AM05 gives Co$_{3}$Zn$_{4}$ in R$\bar{3}$m a spin polarization ratio near the Fermi energy of -59.38 % and a maximum local spin moment of 1.672 μ_B.

GGA-PBEsol predicts that TlAsP$_{2}$O$_{6}$ in P2$_{1}$ has a mean first-shell distance at the O site of 1.595 angstrom.